Computed values

## bare AlN(10-10), band of the Mo-O stretch of O bonded to Mo (one mode per cell) at the reacting site after the step MoO2Cl2 → MoO2Cl* + Cl*, 0.9 nm² cell
r2SCAN+rVV10 results
remark: not checked against measurements; the product may have lower forms
infrared intensity (per cell, field normal to the surface): 0.7 km/mol

## gaseous AsHI, name: hydridoiodoarsenic
binary-encounter-Bethe (BEB) theory on G0W0 levels//ωB97X-D3(BJ) results
remark: not checked against measurements
total electron-impact ionization cross section at 70 eV: 10.2 Å²
total electron-impact ionization cross section at 100 eV: 9.20 Å²
total electron-impact ionization cross section at 200 eV: 6.57 Å²
total electron-impact ionization cross section at 500 eV: 3.55 Å²
total electron-impact ionization cross section at 1000 eV: 2.08 Å²

## (-111)-oriented β-ZrF4 surface, reaction Zr* + 4 F* + 4 Zn(C2H5)2(g) → Zr vacancy + Zr(C2H5)4(g) + 4 ZnF(C2H5)(g) at a top Zr atom (originally bonded to 6 F), 1.80 nm² cell
r2SCAN+rVV10 results
remark: this method missed its lab check on which materials etch
overall reaction energy per atom removed: 7.76 eV

## clean Pt(111), Si atom (in C6H18N3Si; bonded to 3 N, and to Pt of the surface) of reacted SiH(NMe2)3 (split into C6H18N3Si (on Pt) and H (on Pt)), coverage 0.94 per nm²
RPBE ΔSCF on r2SCAN+rVV10 geometries results
remark: not checked against measurements; other products may be lower
core-level Si 2p3/2 binding-energy shift (relative to Si bonded to H and 3 N in gaseous SiH(NMe2)3, after adding the adsorbate-free surface's work function): 0.49 eV

## bare InAs(110), etch step *In + *AsH2 + HBr(g) → *In-Br + AsH3(g) (HBr turning AsH2 into AsH3; once the site has reacted with 2 HBr), 1.57 nm² cell
r2SCAN+rVV10 results
remark: its k-points omit Γ, so the gap may be too wide; the saddle covers only a later part of the step
calculated gap of the thin slab with its surface states (at the transition state): 1.61 eV

## gas-phase protolysis Ru(acac)2(CO)2 + H2O2 → Ru(acac)(OOH)(CO)2 + Hacac, Hacac: acetylacetone (enol), acac: acetylacetonate
r2SCAN-D4//ωB97X-D3(BJ) results
remark: the same calculation in ωB97M-V missed its lab check on transition metals' reaction enthalpies
reaction enthalpy at 298 K: 75.4 kJ/mol

## the reaction AlH(CH3)2Cl* → AlH(CH3)2* + Cl* on Al/Ru-terminated RuAl(110)
rev-vdW-DF2 results
remark: this method puts whole depositions too far uphill
reaction energy (each species adsorbed separately): -0.52 eV

## a-InGaZnO4 with 6.9 surface OH sites per nm², band of the Ga-O stretch of O bonded to Ga and Si (mixed with the Si-O stretch of O bonded to Ga and Si; 2 modes per cell) at the reacting site after the step O-H* + O-SiH2(NHtBu)* → (O)2SiH2* + tBuNH2 (earlier: SiH2(NHtBu)2 binds at O-H and loses NHtBu as tBuNH2), 1.2 nm² cell
r2SCAN+rVV10 results
remark: such values missed their lab check in r2SCAN+rVV10; one small patch, and a learned potential made the glass; the product may have lower forms
harmonic wavenumber of the band's lowest mode: 535 cm-1
harmonic wavenumber of the band's highest mode: 562 cm-1
harmonic wavenumber (as seen by a field normal to the surface): 561 cm-1
harmonic wavenumber (as seen by a field parallel to the surface): 542 cm-1

## Ga-Zn-O in the amorphous phase (Ga:Zn at. ratio 2:1), O atom (bonded to 1 Ga and 2 Zn at 1.81 to 2.03 Å), defect-free, quenched sample 6
r2SCAN with semicore states results
remark: such values missed their lab check; a learned potential made the glass
quadrupole coupling C_Q of ¹⁷O: 4.01 MHz

## the reaction cyclo[C(CH2)CHCHCHCH]* → cyclo[C(CH)CHCHCHCH]* + H* on Si-terminated HfSi(210) (axes b < c < a)
harmonic transition-state theory on optB88-vdW//rev-vdW-DF2 results
remark: the same calculation in rev-vdW-DF2 missed its lab check on barriers
log10 of the forward rate constant in s⁻¹ (200 °C): 1.6
log10 of the forward rate constant in s⁻¹ (300 °C): 3.6
log10 of the forward rate constant in s⁻¹ (400 °C): 5.0
log10 of the backward rate constant in s⁻¹ (300 °C, per site at unit coverages): 6.7
log10 of the reaction probability per collision from the gas (300 °C): 0.0

## a-Nb2O5, reaction Nb-O + CH3OH → Nb-OCH3 + H-O of one molecule with one Nb-O bond, at one 2.05 Å bond picked as typical, with the attacked Nb bonded to 7 O, and the leaving O to 2 Nb at an angle of 110° to the bond
rev-vdW-DF2 on r2SCAN+rVV10 geometries results
remark: barely checked against measurements; a learned potential made the glass; other bonds change too; probably about 0.2 eV too low, to judge by coupled cluster on molecules; the search is unsure in glasses with a metal; the attacked bond doesn't fully break
transition-state energy (relative to the free gas and the empty glass): 0.90 eV

## bixbyite In2O3 (space group Ia-3), Co on In's site, on the In site with 6 O neighbours at a mean 2.18 Å, net spin 4 μB at charge 0 and 3 μB at charge -1
HSE06 + one-dimensional multiphonon theory results
remark: the carrier changes its orbital on the way; a real capture probably passes through an excited state; other routes probably dominate; such values missed their lab check badly, and real capture can be far faster
direct multiphonon capture cross-section at 300 K (electron capture at charge 0): 4.5e-20 cm²
direct multiphonon capture cross-section at 150 K (electron capture at charge 0): 5.2e-20 cm²
direct multiphonon capture cross-section at 450 K (electron capture at charge 0): 4.2e-20 cm²
direct multiphonon capture coefficient at 300 K (electron capture at charge 0): 1.1e-12 cm³/s
activation energy of the capture cross-section near 300 K (electron capture at charge 0): 0.00 eV

## 3C-silicon carbide, complex of B at the C position and Al at the Si position (B_C–Al_Si), 3C polytype, charge -1, spin 1/2, about C3v symmetry, nucleus: Al with 3 C at 1.96 Å and 1 B at 2.13 Å, part of the defect, 2.13 Å from the atom with the most spin
r2SCAN on HSE06 geometries results
quadrupole coupling eQVzz/h of ²⁷Al: 10.5 MHz
net spin on the atom (in its Voronoi cell): 0.145 electrons

## bixbyite yttria, complex of Zr at the Y position and Al at the Y position (Zr_Y–Al_Y), charge +1, C1 symmetry, atom: the defect's Al, with 4 O as neighbours
r²SCAN results
remark: the structure may be metastable in r2SCAN
single-atom (Einstein) wavenumber (stiffest axis, with all other atoms held): 483 cm-1
single-atom (Einstein) wavenumber (middle axis, with all other atoms held): 447 cm-1
single-atom (Einstein) wavenumber (softest axis, with all other atoms held): 365 cm-1

## interstitial O near the interface of amorphous HfO2 on monolayer MoS2, 0.1 Å into the monolayer MoS2 from interface 1, bonded to 1 S at charge 0, bonded to 1 H + 1 Hf at charge -2
HSE06+D3(BJ) results
remark: one site in one model; the defect moves or rebonds away from this site
net spin moment (charge state -2): 0.00 μB
length of the O atom's shortest bond, to H (charge state -2): 0.983 Å
intrinsic atomic orbital (IAO) charge of the O atom (charge state -2): -0.83 e

## amorphous InGaZnO_x (In/Ga/Zn molar ratio 5/1/3), O atom (bonded to 1 In, 1 Ga and 1 Zn; 2.69 Å from the defect) at an O vacancy (charge +2; the missing O was bonded to 1 In, 1 Ga and 1 Zn; nearest metals Ga at 1.8 Å, Zn at 2.1 Å, In at 2.4 Å, Zn at 3.3 Å and In at 3.4 Å)
r²SCAN results
remark: such values missed their lab check; a learned potential made the glass; the sign means little, as η is near 1
quadrupole coupling C_Q of ¹⁷O: -2.74 MHz
field-gradient asymmetry η: 0.90

## one Al adatom on strained Ta(110) (εxx = εyy = +1.5%)
r2SCAN+rVV10 results
remark: not checked against measurements
hopping diffusion barrier in the easiest direction: 0.472 eV

## In-Zn-O in the amorphous phase (In:Zn at. ratio 1:3), O atom (bonded to 2 In and 1 Zn; 2.14 Å from the defect) at an O vacancy (charge +2; the missing O was bonded to 1 In and 3 Zn; nearest metals Zn at 2.3 Å, Zn at 2.3 Å, Zn at 2.5 Å, In at 2.5 Å and Zn at 3.1 Å)
HSE06 on r2SCAN geometries results
remark: such values missed their lab check; a learned potential made the glass; includes a lasting rearrangement of the glass
quadrupole coupling C_Q of ¹⁷O: 3.97 MHz

## neutral complex [ReO3(C2HO4)(H2O)2] in water, distorted octahedral, singlet, ligand bound by 1 carboxyl O, protonated at carboxyl O; ligand, in any protonation state: oxalate
B3LYP-D4/C-PCM with no outer waters results
O-H bond length of the most positive H: 0.974 Å
zero-point energy: 259.1 kJ/mol
coordination number of Re: 6

## *Si2H6 + *Cl → *SiH3SiH2 + *HCl on tetragonal MoSi2(112), Si-terminated, with 4.8 Cl/nm² preadsorbed, 1.24 nm² cell
RPBE//rev-vdW-DF2 results
remark: the surface itself rearranges; the layer rearranges into a higher form than its reference, and a lower one may exist
activation barrier from the separately adsorbed reactants: 1.45 eV
reverse activation barrier from the separately adsorbed products: 0.76 eV
energy of the transition state less that on the clean surface, both relative to the gas: 1.15 eV

## pristine (-111) facet of m-ZrO2, C atom (bonded to 4 F) of intact adsorbed CF4, coverage 0.75 per nm²
r2SCAN on r2SCAN+rVV10 geometries results
Bader charge of C (ground state): 2.62 e

## O vacancy with added F near the interface of SiO2 on Si0.75Ge0.25(110) strained to Si, 0.3 Å into the amorphous SiO2 from interface 1
TASK results
remark: one site in one model; shallow levels aren't counted
stable charge with the Fermi level at the VBM of Si0.75Ge0.25: 1 e
stable charge with the Fermi level at the CBM of Si0.75Ge0.25: -1 e

## the gas-phase reaction Ta(GeH3)Cl4 → TaCl4 + GeH3
a collision-limit estimate on ωB97M-V//PBE0-D3(BJ) results
remark: not checked against measurements
log10 of an upper bound on the high-pressure rate constant in s⁻¹ (200 °C): 0.3

## Al (space group Fm-3m), randomly placed Co atoms on Al sites, 2.9 per 100 lattice sites, begun with parallel moments
r2SCAN on PBEsol geometries results
remark: this functional tends to overestimate metals' moments
mean size of an atom's magnetic moment: 0.01 μB
largest size of an atom's magnetic moment: 0.64 μB